DFT results

r2SCAN predicts that GePdTa (P4/nmm) (at the lattice parameters of VPdGe) has a mean distance to the nearest neighbour of 2.487 Å and a mean distance from the Ta site to its 12 nearest neighbours of 2.721 Å.
PBEsol predicts that CoNiSi4 (P4/nmm) (+5.4% shear strain between [001] and [100]) has a mean distance to the nearest neighbour of 2.276 Å, a shortest distance from Ni to its first shell of neighbours of 2.281 Å and a longest distance from Ni to its first shell of neighbours of 2.388 Å.